Simulation summary

According to HSEsol, CV2 (Pbcn) has a computed band gap of 0.00 eV. In the lab, VC0.5 (alloy, orthorhombic, Pbcn) shows a band gap of 0 eV (a metal, no gap).
According to HISS, the (100) facet of β-ZrSi (Cmcm) (9.3 Å thick film) has a computed band gap of 0.00 eV. When bulk ZrSi (phase not stated) is measured, the band gap is 0 eV (metallic, no gap).
At the r²SCAN level, Hg substituting for Cu in MgCu2GeTe4 (I-42m) (1 in 10) (remark: doubtful) shows a substitution energy of 0.47 eV.
At the HSEsol level, the (100) surface of Ir2CoNi (I-4m2) (5.4 Å film) (remark: doubtful: it includes the strain energy of another functional's geometry) shows a surface energy of 1.81 J/m2.
According to vdW-DF-cx+SOC, the (100) surface of U2Fe2Sn (P4/mbm) (3.6 Å film) has a work function of 3.28 eV.
At the SOGGA11 level, W3Se2Te4 (P-6m2) shows a computed widest gap near the Fermi level of 0.582 eV and a computed gap between filled and empty levels of 0.582 eV.
At the GGA-PBEsol level, a neutral vacant Se site (VSe) (site 2 of 4) in Zn2MgSe2Te (P3m1) (48-atom supercell, referenced to the pure elements) shows a defect formation energy of 3.59 eV.
According to MS-PBEl, Hf3N2 (R-3c) (remark: doubtful: it includes the strain energy of another functional's geometry) has an energy of formation of -1.38 eV/atom.
At the HISS+SOC level, the (10-10) surface of TaIrCo (P63/mmc) (3.7 Å film) (remark: doubtful: it includes the strain energy of another functional's geometry) shows a surface energy of 2.86 J/m2.
According to PET-OMAD-S (machine-learned potential), a neutral vacant P site (VP) in Al2PAs (C2/m) (32-atom supercell, referenced to the pure elements) has a defect formation energy of 1.92 eV.
According to DFT-LDA, the (101) facet of Li2O (P42/mnm) (10.0 Å thick film) has an ionization energy of 4.34 eV.
At the HSE level, a Sb dopant on a Te site (SbTe) in Hg3MgTe4 (I-42m) (sublattice concentration 1/16) shows a computed widest gap near the Fermi level of 0.570 eV and a computed gap between filled and empty levels of 0.000 eV.
At the MGGAC level, AgCuMg2K2Se4 (P-1) shows a mean electron mass of 0.64 m_e.
According to GGA-PBEsol, a Cl dopant on an As site (ClAs) (8-fold site) in WAs2 (C2/m) (sublattice concentration 1/24) has a density of states within about 0.4 eV of the Fermi level of 0.405 states/eV per atom.
At the GGA-PBEsol level, the (11-20) facet of AuBa2P (R3m) (4.6 Å thick film) shows a computed smallest direct gap of 1.169 eV.
At the r²SCAN level, AgLa3O6 (P2/m) shows a lattice constant a of 3.973 Å, a lattice constant b of 5.751 Å, a lattice constant c of 6.974 Å, a density of 6.670 g/cm³, a mean distance to the nearest neighbour of 2.182 Å and a mean distance from Ag to its 4 nearest neighbours of 2.005 Å.
At the r²SCAN level, the (010) facet of SnLiBr3 (P21/m) (6.5 Å thick film) shows a surface energy of 0.18 J/m2.
At the HSE level, the (101) facet of CuTiHf (P4/mmm) (11.7 Å thick film) shows a computed band gap of 0.00 eV.
According to vdW-DF3-opt2, AgAu6 (P4/mmm) has a density of states within about 0.4 eV of the Fermi level of 0.253 states/eV per atom.
According to r²SCAN+rVV10, MoW3S4Te4 (Cm) has a lattice constant a of 14.22 Å, a lattice constant b of 3.355 Å, a lattice constant c of 11.60 Å, a density of 7.841 g/cm³, a mean distance to the nearest neighbour of 2.525 Å and a β of the conventional cell of 100.1 °.
At the GGA-PBEsol level, LaO3 (Cmcm) shows an energy of formation of -2.20 eV/atom.
According to r²SCAN, Ga2CdGeN4 (I-42m) has a volume of 12.3 Å³/atom.
According to GGA-PBEsol, a Sb dopant on a Co site (SbCo) in IrCoF6 (R-3) (sublattice concentration 1/4) has a substitution energy of -0.95 eV.
At the GGA-PBEsol level, Zn2Y4Ge2AsN7 (P1) (intermediate pair) (remark: doubtful: the cells may differ in a second way, such as a distortion that only some of them made, so their differences needn't come from the stated change) shows a computed widest gap near the Fermi level of 0.999 eV and a computed gap between filled and empty levels of 0.999 eV.
At the PBEsol+D3 level, neutral interstitial H (H_i) in Bi2Ba4O (P21/m) (28-atom supercell, referenced to the pure elements) (remark: doubtful: it includes the strain energy of another functional's geometry) shows a defect formation energy of 0.20 eV.
At the GGA-PBEsol level, a Pd dopant on a Rh site (PdRh) (site 2 of 3) in AgRh4La2As3 (C222) (sublattice concentration 1/12) shows a density of states within about 0.4 eV of the Fermi level of 0.584 states/eV per atom.
At the r²SCAN level, a neutral H interstitial in HfTiAl2 (P4/mmm) (32-atom cell) shows a density of states within about 0.4 eV of the Fermi level of 0.683 states/eV per atom.
According to GAM, the (110) facet of RhIr5 (Amm2) (4.6 Å thick film) has a work function of 5.07 eV.
At the DFT-LDA level, the (110) surface of MoGeO4 (I41md) (4.5 Å film) shows an ionization energy of 7.08 eV.
At the GGA-PBEsol level, Cl substituting for O (6-fold site) in BaSr2MgSi2O8 (P-3m1) (1 in 24) shows a net spin moment of the cell of 1 μB and a largest spin moment on one atom of 0.083 μB.
According to HSE, a Si dopant on an In site (SiIn) in InZr4MgC2 (P-6m2) (sublattice concentration 1/4) has a density of states within about 0.4 eV of the Fermi level of 0.395 states/eV per atom.
At the r²SCAN+rVV10 level, AlGaTe5 (Cmc21) shows an energy of formation of -0.33 eV/atom.